DFT results

Q: What does r²SCAN give for triclinic CoN5Ti2W [P1]?
A: The net magnetization is 0.00 T and the energy of the lowest non-ferromagnetic order relative to the ferromagnetic state is -12 meV per magnetic atom.